Calculated properties

Within DFT-r2SCAN, a (100) slab of Pt1 Zn3 [I4/mmm] (7.6 Å slab) is found to have an average nearest-neighbor distance of 2.590 Å, a slab thickness between the outermost nuclei of 6.168 Å and a closest atom–atom distance of 2.562 Å.

A (010) slab of Ir3 Mg2 Zr1 [Cmmm] (20.1 Å slab) was studied in DFT-r2SCAN, where its average nearest-neighbor distance equals 2.684 Å, its slab thickness between the outermost nuclei equals 18.37 Å and its closest atom–atom distance equals 2.610 Å.

A (001) slab of La1 Zr8 [I4/mmm] (4.5 Å slab) was studied in DFT-r2SCAN, where its average nearest-neighbor distance equals 3.020 Å, its slab thickness between the outermost nuclei equals 3.375 Å and its closest atom–atom distance equals 2.935 Å.

The (110) surface of ScHfCoZn [P4mm] (4.5 Å film) was studied in DFT-r2SCAN, where its average nearest-neighbor distance equals 2.556 Å, its slab thickness between the outermost nuclei equals 2.430 Å and its closest atom–atom distance equals 2.427 Å.

A (100) slab of Au2 Ga1 La1 Sn1 [P4/nmm] (6.8 Å slab) was studied in DFT-r2SCAN, where its average nearest-neighbor distance equals 2.781 Å, its slab thickness between the outermost nuclei equals 5.360 Å and its closest atom–atom distance equals 2.582 Å.

A (110) slab of β-PtAl (4.3 Å slab) was studied in DFT-r2SCAN, where its average nearest-neighbor distance equals 2.596 Å, its slab thickness between the outermost nuclei equals 2.103 Å and its closest atom–atom distance equals 2.596 Å.

Within DFT-r2SCAN, a (001) slab of Bi1 Lu1 O4 [P21/c] (7.6 Å slab) is found to have an average nearest-neighbor distance of 2.086 Å, a slab thickness between the outermost nuclei of 6.627 Å and a closest atom–atom distance of 2.021 Å.

Within DFT-r2SCAN, a (11-20) slab of F2 Ni1 Pt1 [R-3m] (4.2 Å slab) is found to have an average nearest-neighbor distance of 2.040 Å, a slab thickness between the outermost nuclei of 3.074 Å and a closest atom–atom distance of 1.842 Å.